Calculated properties

According to PBEsol, the (100) surface of GeSiO4 (space group Pmn21) (5.6 Å film) has a CBM depth below vacuum of 5.28 eV. According to r2SCAN+rVV10, a 2D sheet of rhombohedral CdI2 (space group R3m) (layer number N = 1) has a CBM depth below vacuum of 3.76 eV.